First-principles data

r²SCAN run on Ti5Nb3 (Pmm2, orthorhombic) finished: net spin moment = 0.00 μ_B/atom
r²SCAN run on ErFeIr (Imma, orthorhombic) (remark: 4f moments left out) finished: net spin moment = 0.90 μ_B/atom
r2SCAN+rVV10 run on ordered AgIn0.5Ga0.5Te2 (I-4, tetragonal) finished: net spin moment = 0.00 μ_B/atom
r²SCAN run on CsNa2F3 (Immm, orthorhombic) finished: net spin moment = 0.00 μ_B/atom
r²SCAN run on niobium germanium carbide MAX phase finished: net spin moment = 0.00 μ_B/atom
r²SCAN run on Hf3Pt4Sb4 (I-42m, tetragonal) finished: net spin moment = 0.00 μ_B/atom
r2SCAN+rVV10 run on Y2PtSn (Fm-3m, cubic) finished: net spin moment = 0.00 μ_B/atom
r2SCAN+rVV10 run on ZrSn (Fm-3m) finished: net spin moment = 0.00 μ_B/atom
r2SCAN+U run on Dy3CoO6 (Cmc21, orthorhombic) (remark: 4f moments left out) finished: net spin moment = 0.40 μ_B/atom
r²SCAN run on Y3Co4 (Immm, orthorhombic) finished: net spin moment = 0.00 μ_B/atom
r2SCAN+rVV10 run on La3GeI3 (I4132) finished: net spin moment = 0.00 μ_B/atom
optB86b-vdW run on BaAs3 (C2/m, monoclinic) finished: net spin moment = 0.00 μ_B/atom
r2SCAN+U run on LaNiO2(O2) (P-1, triclinic) finished: net spin moment = 0.00 μ_B/atom
r2SCAN+rVV10 run on ordered Hg0.5Cd0.5Se0.5S0.5 (Cc, monoclinic) finished: net spin moment = 0.00 μ_B/atom
revTPSS run on C49-titanium disilicide finished: net spin moment = 0.00 μ_B/atom
revTPSS run on Zr5Sb4 (P63/mcm, hexagonal) finished: net spin moment = 0.00 μ_B/atom
r2SCAN+rVV10 run on β-bismuth(I) iodide finished: net spin moment = 0.00 μ_B/atom
r²SCAN run on Fe4Co8Ga3Ge (R-3m, rhombohedral) finished: net spin moment = 1.33 μ_B/atom
r²SCAN run on rhombohedral gallium(III) fluoride finished: net spin moment = 0.00 μ_B/atom
r²SCAN run on AlTiNbO6 (Pc, monoclinic) finished: net spin moment = 0.00 μ_B/atom
r2SCAN+rVV10 run on (NH4)2(HSO4)(H2PO4) (P21, monoclinic) finished: net spin moment = 0.00 μ_B/atom
r²SCAN run on Ge(SeO3)2 (P21/c, monoclinic) finished: net spin moment = 0.00 μ_B/atom
r2SCAN+rVV10 run on Ca2HgAs2 (Cmc21, orthorhombic) finished: net spin moment = 0.00 μ_B/atom
r²SCAN run on Ti3B4 (Immm, orthorhombic) finished: net spin moment = 0.00 μ_B/atom
r²SCAN run on ScCrGe2 (Pbam, orthorhombic) finished: net spin moment = 0.00 μ_B/atom
r²SCAN run on La2Ir5B4 (Fmmm) finished: net spin moment = 0.00 μ_B/atom
r²SCAN run on MnZnGa (P63/mmc, hexagonal) finished: net spin moment = 0.00 μ_B/atom
r2SCAN+rVV10 run on (SOF3)(AsF6) (Pnma, orthorhombic) finished: net spin moment = 0.00 μ_B/atom
r²SCAN run on Mg2SiSe4 (Pnma) finished: net spin moment = 0.00 μ_B/atom
r²SCAN run on BaCaSn (Pnma, orthorhombic) finished: net spin moment = 0.00 μ_B/atom
r²SCAN run on Tb3Te4 (Pbam, orthorhombic) (remark: 4f moments left out) finished: net spin moment = 0.00 μ_B/atom
r²SCAN run on CoTi2S4 (C2/m, monoclinic) finished: net spin moment = 0.00 μ_B/atom